| Crystal | Space group | Method | Remark | Result |
|---|---|---|---|---|
| Ti3Mn3IrRh2Sn3 | Imm2 | r2SCAN | doubtful: the gap is so narrow that the bands may be inverted | hole mass (harmonic mean over directions) 0.341 m_e |
| AlGaTe2 | #8 | rVV10 | - | hole mass (harmonic mean over directions) 0.374 m_e; shear modulus (Hill average) 13.99 GPa; Young's modulus (Hill average) 35.32 GPa; highest zone-centre vibration of the computed cell 357.5 cm⁻¹; energy of mixing from GaTe and AlTe in the C2/m structure -10.81 meV/atom; Poisson's ratio (Hill average) 0.262 |